Computed values

crystal & space group & method & result \\
\hline
Ba$_4$Nb$_2$O$_9$ & No. 176 & r²SCAN & electric field gradient V$_{zz}$ at Nb 6.57 ×10²¹ V/m²; EFG asymmetry (Nb) 0.00; Nb quadrupolar coupling magnitude 50.8 MHz; highest pure quadrupole resonance frequency of niobium 8.47 MHz \\
FeSO$_4$·2H$_2$O & No. 56 & r2SCAN+U & electric field gradient V$_{zz}$ at Fe 21.8 ×10²¹ V/m²; EFG asymmetry (Fe) 0.33; electric field gradient V$_{zz}$ at S 0.34 ×10²¹ V/m²; EFG asymmetry (S) 0.29; S quadrupolar coupling magnitude 0.564 MHz; highest pure quadrupole resonance frequency of sulfur 0.286 MHz \\
Na$_2$AcOsO$_6$ & No. 14 & r²SCAN & electric field gradient V$_{zz}$ at Na -0.92 ×10²¹ V/m²; EFG asymmetry (Na) 0.38; Na quadrupolar coupling magnitude 2.32 MHz; highest pure quadrupole resonance frequency of sodium 1.19 MHz; electric field gradient V$_{zz}$ at Ac -35.3 ×10²¹ V/m²; EFG asymmetry (Ac) 0.61 \\
La6Ag2Zn & P-3m1 & r²SCAN & electric field gradient V$_{zz}$ at Ag 1.92 ×10²¹ V/m²; EFG asymmetry (Ag) 0.00; electric field gradient V$_{zz}$ at Zn 1.73 ×10²¹ V/m²; EFG asymmetry (Zn) 0.00; Zn quadrupolar coupling magnitude 5.09 MHz; highest pure quadrupole resonance frequency of zinc 1.53 MHz \\